Calculated properties

When the (10-17) face of LaMg2Ni9 (R-3m, No. 166) is calculated with r²SCAN, the surface energy per unit area is 1.89 J/m².
We ran r²SCAN+rVV10 on the (131) face of CaBi2 (Cmcm, No. 63) and found that its surface energy per unit area is 0.60 J/m².
We ran GGA-PBEsol on the (211) face of NaB6 (Pm-3m, No. 221) and found that its surface energy per unit area is 1.72 J/m².
When the (103) face of ZnInGaTe4 (I-4, No. 82) is calculated with r²SCAN, the surface energy per unit area is 0.40 J/m².
When the (100) face of BiNbO4 (Pbcn, No. 60) is calculated with r²SCAN+rVV10, the surface energy per unit area is 0.70 J/m².
When the (110) face of SrAg8Al4 (I4/mmm, No. 139) is calculated with r²SCAN, the surface energy per unit area is 1.01 J/m².
We ran r²SCAN+rVV10 on the (110) face of MgCdBe2Se4 (I-42m, No. 121) and found that its surface energy per unit area is 0.57 J/m².
When the (10-1) face of Ca2ScSbO6 (P21/c, No. 14) is calculated with r²SCAN, the surface energy per unit area is 1.47 J/m².
When the (100) face of Zn2InSe4 (I-4, No. 82) is calculated with r²SCAN+rVV10, the surface energy per unit area is 0.27 J/m².
We ran r²SCAN on the (041) surface of Nd2Pt3Sn5 (Cmc21) and found that its surface energy per unit area is 0.87 J/m².
We ran r²SCAN on the (110) surface of Fe2Ni3 (C2/m) and found that its surface energy per unit area is 2.53 J/m².
We ran r²SCAN on the (0001) face of Ba4Ta2O9 (P-6, No. 174) (remark: may be polar) and found that its surface energy per unit area is 0.93 J/m².
We ran r²SCAN+rVV10 on the (001) face of Nb5S2 (I4/mmm, No. 139) and found that its surface energy per unit area is 0.36 J/m².
We ran r²SCAN on the (100) face of CuNi4Se8 (F-43m, No. 216) and found that its surface energy per unit area is 0.33 J/m².
We ran r²SCAN+rVV10 on the (0001) surface of NbBe2 (P63/mmc) and found that its surface energy per unit area is 2.81 J/m².
When the (01-11) face of Sc2TeS2 (P-3m1, No. 164) is calculated with r²SCAN+rVV10, the surface energy per unit area is 0.57 J/m².
We ran r²SCAN on the (023) face of AlTi2O5 (Cmcm, No. 63) and found that its surface energy per unit area is 0.92 J/m².
When the (100) face of Mg2CdZn2Se5 (Imm2, No. 44) is calculated with r²SCAN, the surface energy per unit area is 0.45 J/m².
When the (111) face of Ti3InC4 (Pm-3m, No. 221) is calculated with r²SCAN, the surface energy per unit area is 1.06 J/m².
We ran r²SCAN+rVV10 on the (101) face of chalcopyrite BeSnP2 and found that its surface energy per unit area is 1.13 J/m².
We ran r²SCAN on the (102) surface of BiZr2O2 (I4/mmm) and found that its surface energy per unit area is 1.05 J/m².
When the (211) face of spinel ZnCo2O4 (spin polarization neglected) is calculated with r²SCAN+U (remark: may be polar), the surface energy per unit area is 2.48 J/m².
We ran r²SCAN+rVV10 on the (20-1) surface of Zr2ON2 (C2/m) and found that its surface energy per unit area is 1.45 J/m².
We ran r²SCAN+U on the (01-12) face of FeIn(BO3)2 (R-3, No. 148) and found that its surface energy per unit area is 1.06 J/m².